monoclinic HfO2 (P21/c), Si on Hf's site next to Sr on Hf's site, charge -1, spin 1/2, about C1 symmetry, nucleus: Sr with 7 O at 2.27 to 2.61 Å, part of the defect, 4.41 Å from the atom with the most spin by HSE06 (remark: this charge is never the stable one; the isotropic part lacks core polarization) -> principal HFCC A(⁸⁷Sr), smallest in magnitude -3.59 MHz, strontium-87 hyperfine tensor eigenvalue with the middle absolute value -3.60 MHz, strontium-87 hyperfine tensor eigenvalue with the largest absolute value -7.47 MHz